{"formula": "orthorhombic Hf1 In2 N3", "sg": "Immm", "xc": "DFT (PBE)", "remark": "doubtful: it includes the strain energy of another functional's geometry", "energy of mixing from HfN and InN in the Fm-3m structure [meV/atom]": 139.9}